When ordered ScIn0.5Ga0.5O3 [R3, no. 146] is calculated with AM05, the theoretical largest E_g near the Fermi energy is 3.346 eV and the theoretical gap between the highest occupied and lowest unoccupied levels is 3.346 eV. We ran r2SCANh on a neutral missing N atom (v_N) (site 3 of 4) in ordered In0.75Al0.25N [P3m1, no. 156] (32-atom cell) and found that its theoretical largest E_g near the Fermi energy is 1.291 eV, its theoretical gap between the highest occupied and lowest unoccupied levels is 0.000 eV and its largest on-site spin moment is 0.030 Bohr magnetons. We ran HSE06@PBE on neutral Al on the Ga site (Al_Ga) in ordered Ga0.8Al0.2As [I-4, no. 82] (30-atom cell) and found that its theoretical largest E_g near the Fermi energy is 1.539 eV and its theoretical gap between the highest occupied and lowest unoccupied levels is 1.539 eV. In the lab, Ga0.8Al0.2As (alloy, F-43m) shows a band gap of 1.7 eV (film, host layers of quantum well solar cell). When Sb at the Te position (Sb_Te) (site 5 of 5) in ordered W0.5Mo0.5Te1.25Se0.75 [Cm, no. 8] (10% Sb) is calculated with LDA, the theoretical largest E_g near the Fermi energy is 0.302 eV and the theoretical gap between the highest occupied and lowest unoccupied levels is 0.000 eV. When a neutral missing Zn atom (v_Zn) (site 2 of 2) in CdZn2Se3 [P6_3mc, no. 186] (48-atom cell) is calculated with r²SCAN, the theoretical largest E_g near the Fermi energy is 1.399 eV and the theoretical gap between the highest occupied and lowest unoccupied levels is 0.000 eV. When neutral Fe on the Bi site (Fe_Bi) (site 1 of 2) in LaBi2FeO6 [R3, no. 146] (30-atom cell) is calculated with HSE, the theoretical largest E_g near the Fermi energy is 2.198 eV, the theoretical gap between the highest occupied and lowest unoccupied levels is 2.198 eV, the net spin magnetization integrated over the cell is 20 Bohr magnetons and the largest on-site spin moment is 4.207 Bohr magnetons. When a neutral Ti vacancy in a sheet of Zr2TiSe6 (36-atom cell) is calculated with GGA-PBE (remark: doubtful: the moment doesn't fit the electron count, so bands are partly filled on this k-mesh), the theoretical largest E_g near the Fermi energy is 0.272 eV and the theoretical gap between the highest occupied and lowest unoccupied levels is 0.000 eV. We ran rev-vdW-DF2 on 4H-carborundum and found that its theoretical largest E_g near the Fermi energy is 2.249 eV and its theoretical gap between the highest occupied and lowest unoccupied levels is 2.249 eV. When it is measured, the band gap is 3.26 eV (4H, below 5 K). When a neutral missing N atom (v_N) (site 3 of 4) in GaY3N4 [P3m1, no. 156] (32-atom cell) is calculated with HSEsol, the theoretical largest E_g near the Fermi energy is 0.454 eV and the theoretical gap between the highest occupied and lowest unoccupied levels is 0.000 eV. When K6MgO4 [P63mc] is calculated with GGA-PBEsol, the theoretical largest E_g near the Fermi energy is 1.905 eV and the theoretical gap between the highest occupied and lowest unoccupied levels is 1.905 eV. We ran HSE06@PBE on Ga at the Al position (Ga_Al) (site 2 of 2) in ordered AlAs0.5Sb0.5 [P2, no. 3] (1 in 12) and found that its theoretical largest E_g near the Fermi energy is 1.624 eV and its theoretical gap between the highest occupied and lowest unoccupied levels is 1.624 eV. When alpha-quartz SiO2 [P3221] is calculated with HSE06@PBE, the theoretical largest E_g near the Fermi energy is 7.878 eV and the theoretical gap between the highest occupied and lowest unoccupied levels is 7.878 eV. Experiment gives it a band gap of 9.0 eV (quartz, approximate). When Sb substituting for S in MnS [R-3m] (1 in 14) is calculated with r²SCAN, the theoretical largest E_g near the Fermi energy is 1.063 eV and the theoretical gap between the highest occupied and lowest unoccupied levels is 0.069 eV. We ran HSE on the neutral O self-interstitial (O_i) in rutile (titania) (24-atom cell) and found that its theoretical largest E_g near the Fermi energy is 3.596 eV and its theoretical gap between the highest occupied and lowest unoccupied levels is 3.596 eV. Measurements on undoped TiO2 (rutile, P42/mnm) find a band gap of 3.0 eV (bulk). When ordered Hf0.5Ti0.5O2 [I-4m2, no. 119] is calculated with GGA-PBEsol, the theoretical largest E_g near the Fermi energy is 2.256 eV and the theoretical gap between the highest occupied and lowest unoccupied levels is 2.256 eV. In experiments on Hf0.5Ti0.5O2 (orthorhombic, Pbcn), the optical gap is 3.42 eV (nanostructure, nanocrystalline sputtered film, allowed indirect transition, optical transmission). We ran GGA-PBEsol on P at the O position (P_O) (next to 6 Mg) in Mg5ZnO6 [C2/m, no. 12] (1 in 12) (remark: doubtful) and found that its theoretical largest E_g near the Fermi energy is 0.932 eV.